| Crystal | System | Theory | Remark | Result |
|---|---|---|---|---|
| Ru(0001) (clean surface) | reaction HfCpCl3 → Hf(C5H5)Cl2* + Cl* (HfCpCl3 = trichloro(cyclopentadienyl)hafnium), 1.01 nm² cell | rev-vdW-DF2//r2SCAN+rVV10 | not checked against measurements | ΔEr for forming the adsorbed products from the non-interacting reactants -2.68 eV |
| Mo(110) + 0.9 F nm⁻² (terrace) | etch step *MoF4 + *F → MoF5(g) (the Mo is an adatom, and takes F from the terrace), 1.12 nm² cell | RPBE//r2SCAN+rVV10 | not checked against measurements | ΔEr for forming the adsorbed products, before they desorb 1.10 eV; reaction energy, final state the adsorbed product in its most stable form found 0.46 eV |
| Ir(C2H5)F5* + H* → IrF5* + C2H6* step on the (111) surface of Ir | - | optB88-vdW//rev-vdW-DF2 | this method puts whole depositions too far uphill | reaction energy with each species adsorbed separately -0.11 eV |
| amorphous SiO2 surface with an OH density of 4.1 nm⁻² | reaction O-H* + MoCp2H2 → O-MoH(C5H5)2* + H2 (MoCp2H2 = bis(cyclopentadienyl)dihydridomolybdenum), 1.45 nm² cell | HSE06-D3(BJ)//r2SCAN+rVV10 | not checked against measurements; one patch of a glass that a learned potential made; the reference surface relaxed to a lower form; the slab has a lower form; the surface rearranged as it relaxed | ΔEr for forming the adsorbed products from the non-interacting reactants -0.89 eV; ΔE, separated reactants → separated products -0.81 eV; by-product desorption energy 0.08 eV |